NbWMo2S8 (P-6m2) was studied in rVV10, where its density equals 5.309 g/cm³, its mean distance to the nearest neighbour equals 2.453 Å, its lattice constant a equals 3.254 Å, its lattice constant c equals 24.74 Å and its mean distance from the S site to its 3 nearest neighbours equals 2.453 Å.
Within GFN1-xTB (tight binding), 21R-silicon carbide (R3m) (sheared by +2.25% between the [11-20] and [1-100] axes) is found to have a mean electron mass of 0.57 m_e. When unstrained SiC (α, P63mc) is measured, the electron mass is 0.6 m_e (averaged effective mass).